Computed values

Ca2IrPt3Sn4 intermetallic (P-4m2) by DFT-r2SCAN → interband ε2 (3 eV) 7.5, interband ε2 (5 eV) 7.0
Sc5Rh4Ga intermetallic (P4/mmm) by DFT-r2SCAN → interband ε2 (0.5 eV) 89, interband ε2 (0.75 eV) 62, interband ε2 (1 eV) 42, interband ε2 (1.25 eV) 26, interband ε2 (1.5 eV) 21, interband ε2 (2 eV) 12